Calculated properties

| crystal | space group | method | result |
|---|---|---|---|
| RhNa2K3F9 | C2/m | r2SCAN | nearest neighbours (Rh–F) 1.90 Å; nearest neighbours (Na–F) 2.15 Å; nearest neighbours (K–F) 2.59 Å |
| HfCrRuGa | F-43m | r2SCAN | nearest neighbours (Cr–Ga) 2.71 Å; nearest neighbours (Hf–Cr) 2.71 Å; nearest neighbours (Ru–Ga) 2.71 Å |
| C8H23Cl2N3V | Cc | r2SCAN+rVV10 | nearest neighbours (N–H) 1.02 Å; nearest neighbours (H–C) 1.09 Å; nearest neighbours (N–C) 1.44 Å; nearest neighbours (N–V) 1.63 Å; nearest neighbours (V–Cl) 2.35 Å |
| ordered Hf0.5Zr0.5Pd | Pmc21 | r2SCAN | nearest neighbours (Zr–Pd) 2.76 Å; nearest neighbours (Hf–Pd) 2.79 Å |
| YScRh | Pnma | r2SCAN | nearest neighbours (Sc–Rh) 2.64 Å; nearest neighbours (Y–Rh) 2.93 Å |
| PdIrTi6 | I4/mmm | r2SCAN | nearest neighbours (Ti–Ir) 2.70 Å; nearest neighbours (Ti–Pd) 2.70 Å; nearest neighbours (Ti–Ti) 2.80 Å |
| FeTa3(PO4)6 | R3 | r2SCAN+U | nearest neighbours (P–O) 1.49 Å; nearest neighbours (Ta–O) 1.94 Å; nearest neighbours (Fe–O) 1.98 Å |
| Sn2InZnBa | I-4m2 | r2SCAN | nearest neighbours (Sn–Sn) 2.88 Å; nearest neighbours (In–Sn) 2.89 Å; nearest neighbours (Zn–Sn) 2.89 Å; nearest neighbours (Ba–Zn) 3.78 Å |
| Rh5VMg4 | P4/mmm | r2SCAN | nearest neighbours (V–Rh) 2.58 Å; nearest neighbours (Mg–Rh) 2.63 Å |
| HfCaNa2H8 | I-4 | r2SCAN | nearest neighbours (Hf–H) 1.96 Å; nearest neighbours (Na–H) 2.14 Å; nearest neighbours (Ca–H) 2.28 Å |
| Sn2InSe3 | Immm | r2SCAN+rVV10 | nearest neighbours (In–Se) 2.95 Å; nearest neighbours (Sn–Se) 2.95 Å |
| AlIr4Mg2Si3 | P-4m2 | r2SCAN | nearest neighbours (Ir–Si) 2.35 Å; nearest neighbours (Ir–Al) 2.47 Å; nearest neighbours (Mg–Ir) 3.00 Å |
| Al2Pd5Si | Pbam | r2SCAN | nearest neighbours (Pd–Si) 2.38 Å; nearest neighbours (Pd–Al) 2.54 Å |
| SnZnRhCo | F-43m | r2SCAN | nearest neighbours (Co–Sn) 2.65 Å; nearest neighbours (Co–Zn) 2.65 Å; nearest neighbours (Rh–Zn) 2.65 Å |
| CuAgPS4 | I-4 | r2SCAN | nearest neighbours (P–S) 2.05 Å; nearest neighbours (Cu–S) 2.27 Å; nearest neighbours (Ag–S) 2.52 Å |
| Ga5Pt | I4/mcm | r2SCAN | nearest neighbours (Pt–Ga) 2.47 Å; nearest neighbours (Ga–Ga) 2.62 Å |